monoclinic Nb3F2 [C2/m], spin-restricted by DFT (r2SCAN) => E_form -1.62 eV/atom
monoclinic VBaSe4 [Pc] by DFT (r2SCAN) => E_form -1.24 eV/atom
TmPtScO5 [P3m1] by DFT (r2SCAN) => E_form -2.50 eV/atom
monoclinic Bi2Ir3Ta3 [Cm] by r2SCAN+rVV10 => E_form -0.44 eV/atom
orthorhombic SnCa2S4 [Pmn2_1] by r2SCAN+rVV10 => E_form -1.53 eV/atom
triclinic Lu3O4 [P-1] by DFT (r2SCAN) => E_form -3.63 eV/atom
orthorhombic SnAuO3 [Cmmm] by DFT (r2SCAN) => E_form -1.05 eV/atom
triclinic NbPTe3Se [P-1] by r2SCAN+rVV10 => E_form -0.34 eV/atom
orthorhombic Fe3N3H2 [Cmcm] by DFT (r2SCAN) => E_form -0.09 eV/atom
monoclinic Cu2O5Se [C2/m] by r2SCAN+U => E_form -0.79 eV/atom
hexagonal Ti4ScP5 [P6_3/mmc] by r2SCAN+rVV10 => E_form -1.36 eV/atom
monoclinic FeMnSi5 [P2/m] by DFT (r2SCAN) => E_form -0.15 eV/atom
MoGa2As4 [P-6m2] by DFT (r2SCAN) => E_form -0.17 eV/atom
cubic GaTi3N [Pm-3m] by DFT (r2SCAN) => E_form -1.06 eV/atom
orthorhombic Sn4WTi [F222] by DFT (r2SCAN) => E_form 0.01 eV/atom
monoclinic RuCuLaSrO6 [Pc] by r2SCAN+U => E_form -2.27 eV/atom
B3AsP2 [Imm2] by r2SCAN+rVV10 => E_form -0.36 eV/atom
orthorhombic GeNb2O7 [Pnma] by r2SCAN+rVV10 => E_form -2.57 eV/atom
LaPtCu4 [F-43m] by DFT (r2SCAN) => E_form -0.32 eV/atom
orthorhombic NbBiSrO5 [Pnma] by DFT (r2SCAN) => E_form -2.59 eV/atom
MoPt3P5 [Pca21] by r2SCAN+rVV10 => E_form -0.59 eV/atom
orthorhombic SnZn2SiN4 [Pna2_1] by r2SCAN+rVV10 => E_form -0.58 eV/atom
HfSiF8 [Cccm] by r2SCAN+rVV10 => E_form -3.70 eV/atom
triclinic IrTiF5 [P-1] by r2SCAN+U => E_form -2.77 eV/atom